Simulation summary

compound	symmetry	functional	remark	result
Ba3Ca3InBi2	P-62m	DFT (r2SCAN)	-	largest atomic moment 0.07 μB; magnetisation 0.03 T; size of the spin polarisation at Fermi level 93 %; lead of parallel spins over the best other order 18 meV per magnetic atom
K2Se6Ti3	P-31m, No. 162	DFT (PBE)	-	largest atomic moment 0.55 μB; magnetisation 0.08 T; size of the spin polarisation at Fermi level 73 %; lead of parallel spins over the best other order 0.4 meV per magnetic atom
Cu3Ga4O12Y	C2/m, No. 12	DFT (r2SCAN)	-	largest atomic moment 0.99 μB; magnetisation 0.00 T; lead of parallel spins over the best other order -10 meV per magnetic atom
EuGeO6Sb	P312, No. 149	DFT (r2SCAN)	the magnetic order is undecided	largest atomic moment 5.97 μB; magnetisation 0.62 T; lead of parallel spins over the best other order 1 meV per magnetic atom
LiO6V3	C2, No. 5	DFT (r2SCAN)	-	largest atomic moment 1.05 μB; magnetisation 0.49 T; size of the spin polarisation at Fermi level 100 %; lead of parallel spins over the best other order 23.8 meV per magnetic atom
MnCrGeO6	Pm	r2SCAN+U	the magnetic order is undecided	largest atomic moment 2.63 μB; magnetisation 0.00 T; size of the spin polarisation at Fermi level 0.0 %; lead of parallel spins over the best other order -1 meV per magnetic atom
Ge2Mn2Rh	Pmma, No. 51	DFT (r2SCAN)	the magnetic order is undecided	largest atomic moment 3.77 μB; magnetisation 0.00 T; size of the spin polarisation at Fermi level 0.0 %; lead of parallel spins over the best other order -3 meV per magnetic atom
AgCuF6Na2	P2_1/c, No. 14	DFT (r2SCAN)	-	largest atomic moment 1.08 μB; magnetisation 0.00 T; lead of parallel spins over the best other order -15 meV per magnetic atom
Ni3S6V2	R-3, No. 148	DFT (r2SCAN)	-	largest atomic moment 1.39 μB; magnetisation 0.14 T; size of the spin polarisation at Fermi level 16 %
F6K2MnPd	I4/mmm, No. 139	r2SCAN+U	-	largest atomic moment 4.09 μB; magnetisation 0.00 T; lead of parallel spins over the best other order -31 meV per magnetic atom
CaCoF6	R-3, No. 148	r2SCAN+U	the magnetic order is undecided	largest atomic moment 0.89 μB; lead of parallel spins over the best other order 0.0 meV per magnetic atom
Cs10Fe2O3Te5	P-3m1, No. 164	r2SCAN+rVV10	-	largest atomic moment 3.40 μB; magnetisation 0.00 T; lead of parallel spins over the best other order -451 meV per magnetic atom